Computed values

| Formula | Symmetry | Case | Theory | Result |
|---|---|---|---|---|
| Ag8CoSn3Te4S8 | Fmm2 | - | r2SCANh | calculated E_gap 0.0 eV |
| orthorhombic titanium tin oxide (Ti3SnO8) | No. 71 | - | r2SCAN, without spin-orbit coupling, over all directions | conduction-band effective mass 1.06 mₑ |
| cubic Ta6RhAu intermetallic | No. 200 | - | r2SCAN meta-GGA | atomic volume 17 Å³ per atom |
| Na2CoP2O7 | P-421m | - | r2SCAN+U | mass density 3.03 g/cm3; energy relative to competing phases 8 meV/atom |
| 3R-CaSi2 | - | - | r2SCAN meta-GGA | modulus of elasticity in shear 51 GPa; Young's modulus E 121 GPa |
| thortveitite (Sc2Si2O7) | C2/m | - | r2SCAN+rVV10 | formation energy per atom -3.5 eV/atom |
| Na2HgTe2 | Ibam | - | optB86b-vdW | net magnetization 0.0 μB per atom |
| cubic lanthanum gallium carbide (La3GaC) | No. 221 | - | r2SCAN meta-GGA | formation energy per atom -0.4 eV/atom |
| K2CuP4O12 | Cc | - | r2SCAN meta-GGA | incompressibility 40 GPa |
| rhombohedral gadolinium tungsten oxide (Gd6WO12) | No. 148 | - | r2SCAN meta-GGA | incompressibility 150 GPa |
| monoclinic Sc12Al11SbN24(13-1) surface | No. 6 | - | r2SCAN meta-GGA | γ_surf 1.5 J/m2 |
| Tl3AgTe2 | P21/c | neutral Tl vacancy, Tl-rich | r2SCAN+rVV10 | E_form 1.0 eV |
| Cs2Te | Pnma | - | r2SCAN+rVV10 | incompressibility 9 GPa |
| orthorhombic Cu2Au intermetallic | No. 63 | - | r2SCAN meta-GGA | modulus of elasticity in shear 41 GPa; Young's modulus E 113 GPa |
| cubic Bi4Ge3O12 | No. 220 | - | HSE06 with spin-orbit coupling | difference between the direct and fundamental band gaps (HSE06+SOC) 0.05 eV; Eg(HSE06) − Eg(HSE06+SOC) 0.48 eV |
| orthorhombic vanadium gallium carbide (V5GaC2) | No. 71 | - | r2SCANh | calculated E_gap 0.0 eV |